Calculated properties

Within r²SCAN, orthorhombic ScIrGa2 (Cmcm) is found to have a width of the hyperbolic region of 0.00 eV and an absorptive part ε2 of the interband dielectric function averaged from 800 to 2500 nm of 29.
Within r²SCAN, orthorhombic Mg2Ag3Al (Cmcm) is found to have a width of the hyperbolic region of 0.00 eV and an absorptive part ε2 of the interband dielectric function averaged from 800 to 2500 nm of 21.
Within r²SCAN, Mg5Zn2 (C2/c) is found to have a width of the hyperbolic region of 0.00 eV and an absorptive part ε2 of the interband dielectric function averaged from 800 to 2500 nm of 72.
AgIn2Sn (P4/mmm) was studied in r²SCAN, where its width of the hyperbolic region equals 0.00 eV and its absorptive part ε2 of the interband dielectric function averaged from 800 to 2500 nm equals 69.
Within r²SCAN, La2Zn3Sn3 (Pmmm) is found to have a width of the hyperbolic region of 0.00 eV and an absorptive part ε2 of the interband dielectric function averaged from 800 to 2500 nm of 43.
Within r²SCAN, TmCo2Si2 (I4/mmm) is found to have a width of the hyperbolic region of 0.00 eV and an absorptive part ε2 of the interband dielectric function averaged from 800 to 2500 nm of 32.
Within r2SCAN+rVV10, orthorhombic LaY2Te3 (Immm) is found to have a width of the hyperbolic region of 0.00 eV and an absorptive part ε2 of the interband dielectric function averaged from 800 to 2500 nm of 11.
ScAu4Al3 (R-3m) was studied in r²SCAN, where its width of the hyperbolic region equals 0.00 eV and its absorptive part ε2 of the interband dielectric function averaged from 800 to 2500 nm equals 46.
trigonal Rb3Ag2CaCl9 (P-3m1) was studied in r2SCAN+rVV10, where its width of the hyperbolic region equals 0.12 eV and its absorptive part ε2 of the interband dielectric function averaged from 800 to 2500 nm equals 7.9.
Within r²SCAN, orthorhombic Nb3FeB7 (Cmcm) is found to have a width of the hyperbolic region of 0.00 eV and an absorptive part ε2 of the interband dielectric function averaged from 800 to 2500 nm of 62.
Within r²SCAN, hexagonal Pd3AgAu3 (P63/m) is found to have a width of the hyperbolic region of 0.00 eV and an absorptive part ε2 of the interband dielectric function averaged from 800 to 2500 nm of 38.
tetragonal YPtCuGa2 (P4/nmm) was studied in r²SCAN, where its width of the hyperbolic region equals 0.00 eV and its absorptive part ε2 of the interband dielectric function averaged from 800 to 2500 nm equals 35.
Pd2PtGe2 (Cmc21) was studied in r²SCAN, where its width of the hyperbolic region equals 0.00 eV and its absorptive part ε2 of the interband dielectric function averaged from 800 to 2500 nm equals 42.
hexagonal Ca2Au6Sn3 (P-62m) was studied in r²SCAN, where its width of the hyperbolic region equals 0.00 eV and its absorptive part ε2 of the interband dielectric function averaged from 800 to 2500 nm equals 44.
tetragonal SrCoGe3 (I4mm) was studied in r²SCAN, where its width of the hyperbolic region equals 0.00 eV and its absorptive part ε2 of the interband dielectric function averaged from 800 to 2500 nm equals 41.
tetragonal Sr2Rh3CuGa4 (P-4m2) was studied in r²SCAN, where its width of the hyperbolic region equals 0.00 eV and its absorptive part ε2 of the interband dielectric function averaged from 800 to 2500 nm equals 43.
Within r²SCAN, ZrNi4Zn3 (Pmma) is found to have a width of the hyperbolic region of 0.00 eV and an absorptive part ε2 of the interband dielectric function averaged from 800 to 2500 nm of 47.
hexagonal CaNi3PdB (P6/mmm) was studied in r²SCAN, where its width of the hyperbolic region equals 0.00 eV and its absorptive part ε2 of the interband dielectric function averaged from 800 to 2500 nm equals 38.
orthorhombic Mg5PdAg6 (Immm) was studied in r²SCAN, where its width of the hyperbolic region equals 0.00 eV and its absorptive part ε2 of the interband dielectric function averaged from 800 to 2500 nm equals 33.
tetragonal Mg2IrZn6 (P42/mnm) was studied in r²SCAN, where its width of the hyperbolic region equals 0.00 eV and its absorptive part ε2 of the interband dielectric function averaged from 800 to 2500 nm equals 50.
Within r²SCAN, TaCuAu2 (P4mm) is found to have a width of the hyperbolic region of 0.00 eV and an absorptive part ε2 of the interband dielectric function averaged from 800 to 2500 nm of 43.
Within r²SCAN, tetragonal La5Ir2AgIn2 (P4/mbm) is found to have a width of the hyperbolic region of 0.00 eV and an absorptive part ε2 of the interband dielectric function averaged from 800 to 2500 nm of 43.
Within r²SCAN, hexagonal CuAuSb3 (P-6c2) is found to have a width of the hyperbolic region of 0.00 eV and an absorptive part ε2 of the interband dielectric function averaged from 800 to 2500 nm of 75.
Within r²SCAN, rhombohedral CaTa4Se8 (R-3m) is found to have a width of the hyperbolic region of 1.13 eV and an absorptive part ε2 of the interband dielectric function averaged from 800 to 2500 nm of 18.